Computed values

formula, system, functional, remark, reaction energy with each species adsorbed separately [eV]
reaction Ni(dmap)* → Ni(CH3N(CH3)CH2C(CH3)O)* + H* on Ni/Si-terminated NiSi(010) (axes b < a < c), dmap: 1-dimethylamino-2-propoxide, r2SCAN+rVV10//rev-vdW-DF2, this method puts whole depositions too far uphill, 0.06